With r2SCAN on r2SCAN+rVV10 geometries, we obtain for a substrate-free HfO2 film with a thickness of 8 cation layers, cut parallel to the (110) plane of the polar Pca21 crystal (top and bottom surfaces each with 1 adsorbed NH3 per 36 Å² cell, polar direction c) (remark: not checked against measurements) a surface energy γ (mean of both faces, relative to the crystal and free NH3 at 0 K) of 1.13 J/m², an energy with respect to the bulk monoclinic (P21/c) phase and isolated NH3 at 0 K of 382.4 meV per cation, a bulk energy of the parent phase with respect to monoclinic P21/c bulk of 61.7 meV per cation and an integral adsorption energy per NH3, starting from the uncovered film (negative for exothermic uptake) of -1.585 eV.
With r2SCAN with semicore states, we obtain for a Zn atom (bonded to 5 O at 2.00 to 2.18 Å) in amorphous InGaZnO4 of low density (5.24 g/cm³) (defect-free, quenched sample 2) (remark: such values missed their lab check; a learned potential made the glass; the sign means little, as η is near 1) a zinc-67 quadrupolar coupling C_Q of -21.0 MHz.
With PBEsol on HSE06 geometries, we obtain for silicon-site gold (Au_Si) in quartz (silicon(IV) oxide) (P3_221) (charge +1, spin 1, about C1 symmetry, nucleus: Si with 4 O at 1.60 to 1.67 Å, 3.2 Å from the atom with the most spin, mean of 2 alike) a Voronoi spin population of the atom of -0.002 electrons.
With r2SCAN ΔSCF on r2SCAN+rVV10 geometries, we obtain for a C atom (bonded to 3 H and C; C-C 1.50 Å; one of 3 alike) of intact adsorbed Si(OEt)4 on bare Ru(0001) surface (adsorbed at a surface density of 0.99 × 10¹⁴ per cm²) (remark: not checked against measurements) an initial-state part of the C 1s shift (relative to C bonded to 3 H and C in gaseous Si(OEt)4, after adding the adsorbate-free surface's work function) of 2.05 eV.
Calculations on the band of the symmetric Si-H stretch of SiH2 bonded to C and Si (one mode per cell) at the reacting site before the step SiH2CH3* → SiH* + CH4(g) (at two bonded surface atoms (Si-SiH2CH3 and Si-H)) on otherwise H-terminated Si(110) (lateral cell size 1.3 nm²) with DFT (PBEsol) (remark: not checked against measurements) yield an out-of-plane IR intensity per cell of 3.1 km/mol.
Calculations on one impact of a neutral 25 eV Ar atom on pristine Mo(110) (incident along the normal, aimed at a point 0.1 Å from the middle of the widest gap between the top atoms, on a line that passes 1.56 Å from Mo at the top and 1.72 Å from Mo at the top, slab at 0 K, at the moment of the greatest force on the projectile) with RPBE on r2SCAN geometries (remark: not checked against measurements; one trajectory, not a mean) yield a potential energy V (zero for the slab at rest with the projectile far away) of 14.65 eV.